Simulation summary

At the DD-RSH-CAM level, NaMgBN2 (space group I-4m2, No. 119) shows a calculated direct band gap of 5.642 eV.